DFT results

Task: estimate the r²SCAN result for Ti3Ni4Zn (C2/m).
Answer: average volume per atom 12.9 Å3/atom

Q: What does HSE12s give for the (11-20) Li2BaSrBi2 surface (P-3m1) (slab thickness = 7.4 Å)?
A: The calculated electronic band gap is 0.86 eV.

Task: estimate the r²SCAN result for Cs3K2AgSb2 (R-3m).
Answer: lattice parameter a 6.267 angstrom and lattice constant c 29.52 angstrom

Q: What does r²SCAN give for Sn5Ge8Si (Cm)?
A: The DOS within ~0.4 eV of E_F is 0.059 states/eV per atom.

Task: estimate the r²SCAN result for PtCoRh4Al6 (Amm2) (remark: doubtful: it includes the strain energy of another functional's geometry).
Answer: formation energy from the elements -1.02 eV/atom

Task: estimate the PBEsol result for a (100)-cut slab of V6Mo (parent-cubic {332} orientation, thickness of about 9 Å, with replacement of the outermost vanadium by tantalum).
Answer: mean nearest-neighbour distance 2.515 angstrom, out-of-plane distance between the outermost atoms 8.010 angstrom and d_NN between a substituted site and the rest of the film 2.510 angstrom

Task: estimate the MACE-MPA-0 (machine-learned potential) result for KCa2BiO5 (Immm).
Answer: largest normal-mode wavenumber at the simulation cell's Brillouin-zone center 629.8 cm-1

Q: What does PET-OMat-S (machine-learned potential) give for the (11-20) Ru3Ir surface (P-6m2) (slab thickness = 8.1 Å)?
A: The surface energy γ is 3.23 J/m^2.

Task: estimate the r²SCAN result for substitutional C on the P site (3-fold site) in WNiP (P31m) (substitution level 1/9).
Answer: DOS within ~0.4 eV of E_F 0.520 states/eV per atom

Task: estimate the HSE06 result for Zn3Al (I4/mmm).
Answer: DOS within ~0.4 eV of E_F 0.259 states/eV per atom

Q: What does r²SCAN give for a (11-20)-cut slab of SrAgCu (roughly 11 Å in thickness, outermost Ag sites occupied by Au) (remark: doubtful)?
A: The DOS within ~0.2 eV of E_F is 0.398 states/eV per atom.

Q: What does vdW-DF-cx give for LuWN3 (R3c) (remark: doubtful: it includes the strain energy of another functional's geometry)?
A: The formation energy from the elements is -1.38 eV/atom.

Task: estimate the PBEsol result for a (111) film of PrSn3 (about 8 Å thick, with In for the outermost Sn).
Answer: calculated electronic band gap 0.00 eV

Q: What does PBEsol give for the (110) Ti2CoCu surface (P4mm) (slab thickness = 8.6 Å)?
A: The DOS within ~0.2 eV of E_F is 1.186 states/eV per atom, the maximum atom-resolved spin moment is 0.000 Bohr magnetons and the spin polarization around the Fermi energy is -14.30 %.

Task: estimate the r²SCAN result for the (11-20) Hf2PSe surface (R3m) (slab thickness = 5.4 Å).
Answer: surface energy γ 1.23 J/m^2

Task: estimate the r²SCAN result for the (110) IrCuO4 surface (I41md) (slab thickness = 4.4 Å).
Answer: mean nearest-neighbour distance 1.880 angstrom, slab thickness between the outermost nuclei 4.120 angstrom and minimum atomic pair distance r_min 1.842 angstrom

Task: estimate the r²SCAN result for substitutional Ga on the Au site in Zr6NbAu (C2/m) (substitution level 1/4).
Answer: DOS within ~0.4 eV of E_F 1.184 states/eV per atom

Q: What does r²SCAN+rVV10 give for the (110) surface of V2Cr2GaSe8 (Imm2) (5.0 Å film)?
A: The vacuum work function is 5.40 eV.

Task: estimate the PBEsol result for the (110) surface of Ti5Pd (P4/mmm) (6.1 Å film).
Answer: DOS within ~0.2 eV of E_F 1.430 states/eV per atom

Q: What does HISS give for the (010) Na5Cl4Br surface (C2/m) (slab thickness = 4.0 Å)?
A: The conduction band minimum below the vacuum level is 1.67 eV.

Q: What does vdW-DF-cx give for IrP2 (P21/c)?
A: The calculated maximum gap around the Fermi energy is 0.664 eV and the calculated highest occupied to lowest unoccupied eigenvalue gap is 0.664 eV.
As measured, it has an optical gap of 1.1 eV (arsenopyrite, single crystal, 295 K, contains 0.24 wt% Sn and 0.006 wt% Cu, optical absorption).

Q: What does PBEsol give for a neutral Si-on-Sn antisite (site 2 of 3) in Sn3Ge2Si3 (P3m1) (32-atom cell, from the pure elements)?
A: The formation energy E_f is -0.10 eV.

Q: What does LDA give for neutral Mg on the Pd site (next to 8 Mg and 6 Pd) in Mg3HfPd4 (P4/mmm) (cell size N_atoms = 32)?
A: The DOS within ~0.4 eV of E_F is 0.477 states/eV per atom.

Q: What does HISS give for the (010) CdZnS2 surface (Pmc21) (slab thickness = 20.6 Å)?
A: The conduction band minimum below the vacuum level is 3.66 eV.

Task: estimate the r²SCAN result for neutral H at an interstitial site in SrPtSb (P-6m2) (24-site supercell, all Δμ = 0 relative to the elemental phases).
Answer: formation energy E_f 0.08 eV

Q: What does PBEsol give for the (110) PuTe surface (Fm-3m) (slab thickness = 4.3 Å)?
A: The DOS within ~0.2 eV of E_F is 4.769 states/eV per atom, the spin polarization around the Fermi energy is 100 % and the maximum atom-resolved spin moment is 5.349 Bohr magnetons.

Task: estimate the PBEsol result for a (110) film of La8Zn (about 8 Å thick ({100} on the underlying cubic axes), with Ce for the outermost La).
Answer: mean nearest-neighbour distance 3.092 angstrom, out-of-plane distance between the outermost atoms 4.261 angstrom and d_NN between a substituted site and the rest of the film 3.022 angstrom

Q: What does r²SCAN give for a (100)-cut slab of Sr2RhCuO6 (roughly 10 Å in thickness, outermost O sites occupied by C)?
A: The maximum atom-resolved spin moment is 1.008 Bohr magnetons.

Q: What does PBEsol+DMFT give for LaNi2BiAs (P4/nmm)?
A: The largest screened d-shell local moment in the paramagnetic phase is 0.063 Bohr magnetons, the maximum short-time (τ = 0) d-shell moment is 0.988 Bohr magnetons and the QP mass enhancement is 1.246.

Task: estimate the HSE06 result for the (010) Cs2SrSn2Se4 surface (C2/m) (slab thickness = 8.5 Å) (remark: doubtful: the cells may differ in a second way, such as a distortion that only some of them made, so their differences needn't come from the stated change).
Answer: calculated smallest direct gap 1.906 eV

Q: What does r²SCAN+D3(BJ)-ATM give for a neutral Sc vacancy defect in a sheet of ScBiTe3 (cell size N_atoms = 35) (remark: doubtful)?
A: The conduction band minimum below the vacuum level is 5.80 eV.

Task: estimate the PBEsol result for the (001) Rb2ZrCl2I4 surface (C2/m) (slab thickness = 19.2 Å).
Answer: VBM depth below vacuum 5.53 eV